formula & case & functional & remark & result \\
\hline
Cu on the Sc site at the coincidence interface between Al$_3$Sc(111) and Ti-terminated TiN(111) & area per solute 0.87 nm², supercell with 1:4 surface cells, rotation angle 0°, in-plane strains in TiN of -3.4% and -3.4% & RPBE & not checked against measurements; an idealized interface, with no sites tried inside the TiN & energy of the solute at its most stable segregation site minus that on a substitutional site in bulk Al$_3$Sc -1.04 eV \\
P substituting for Sc at the Σ5 (310)[001] symmetric tilt grain boundary in L1_2-Al$_3$Sc & one Sc atom replaced by solute per 1.06 nm² of GB, 1.6 Å from the boundary plane & r2SCAN & not checked against measurements; the solute relaxes over 1 Å off that site & solute binding energy relative to a substitutional site in bulk Al$_3$Sc, negative if bound -1.07 eV \\
Si replacing Sc at the coincidence interface between Al$_3$Sc(111) and Ru(0001) & interfacial solute density of one atom per 0.87 nm², 3:13 surface cells in coincidence at 16.1°, ruthenium layer strained by 2.7% and 2.7% & PBEsol & not checked against measurements; an idealized interface, with no sites tried inside the Ru; the solute relaxes over 1 Å off that site & energy of the solute at its most stable segregation site minus that on a substitutional site in bulk Al$_3$Sc -1.69 eV \\
Cu substituting for Sc at the coincidence interface of Al3Sc(111) with O-terminated α-quartz SiO2(0001) & substituting on the most open Sc site, one solute atom per 0.87 nm², matched at 3:4 surface cells, rotated by 30°, SiO2 strained by 1.7% and 1.7% & r2SCAN & not checked against measurements; an idealized interface, with no sites tried inside the SiO2; the partner has distorted; a lower structure may exist; the solute relaxes over 1 Å off that site & solute binding energy relative to a substitutional site in bulk Al$_3$Sc, negative if bound -1.03 eV \\